Simulation summary

[DFT-r2SCAN] aluminum substituting for cobalt at the coincidence interface between Si-terminated CoSi2(111) and Ru(0001), one solute atom per 0.86 nm², matched at 7:13 surface cells, rotated by 5.2°, Ru strained by 2% and 2% (remark: not checked against measurements; an idealized interface, with no sites tried inside the Ru; the conductor would break within itself first): ΔE_seg^FS from substitutional bulk CoSi2 sites, solute on the Ru fracture surface (negative = bound) = -1.61 eV
[DFT-r2SCAN] Ag substituting for Co at the coincidence interface of Si-terminated CoSi2(111) with Ta-terminated WC-type TaN(0001), one solute atom per 0.86 nm², matched at 7:12 surface cells, rotated by 10.9°, TaN strained by -2.2% and -2.2% (remark: not checked against measurements; an idealized interface, with no sites tried inside the TaN; the conductor would break within itself first): ΔE_FS of a substitutional solute, bulk CoSi2 site to CoSi2 fracture surface (negative if bound) = -1.49 eV